First-principles data

Calculations on rhombohedral TlSbSe2 (R-3m) with PBEsol yield a Voigt–Reuss–Hill shear modulus of 23.98 GPa, a Hill Young's modulus EH of 60.96 GPa, a C11 of 82.21 GPa, a C12 of 22.69 GPa, a C13 of 33.32 GPa and a C33 of 58.21 GPa. Calculations on PbGeSi4N8 (Pm) with GFN1-xTB (tight binding) yield a Voigt–Reuss–Hill shear modulus of 58.89 GPa, a Hill Young's modulus EH of 154.6 GPa, a ν_VRH of 0.312, an aggregate compressional wave velocity VP of 6.736 km s⁻¹ and a vt (polycrystal) of 3.520 km s⁻¹. With PBEsol, we obtain for ScInGa2O6 (Imm2) a Voigt–Reuss–Hill shear modulus of 77.96 GPa, a Hill Young's modulus EH of 205.7 GPa, a ν_VRH of 0.319, an aggregate compressional wave velocity VP of 7.103 km s⁻¹ and a vt (polycrystal) of 3.660 km s⁻¹. With PET-OMat-S (machine-learned potential), we obtain for Nb2RuAl3 (P63/mmc) a Voigt–Reuss–Hill shear modulus of 91.21 GPa, a Hill Young's modulus EH of 228.7 GPa, a C11 of 268.6 GPa, a C12 of 83.49 GPa, a C13 of 108.9 GPa and a C33 of 252.5 GPa.